DFT results

β-Si3N4(0001) with 6.0 NH2 and 6.0 NH per nm², then modified (NH2 replaced by F: 0.7 per nm²), recoil ejection of SiF from the surface, SiF launched as a whole with 21.81 eV along the outward normal, its Si having 3 bonds to surface N and lying 2.32 Å below the outermost atom, 1.50 nm² surface cell, T = 0 K, single trajectory; r2SCAN molecular dynamics; maximum slab-atom displacement d_max as the SiF clears the surface 1.38 Å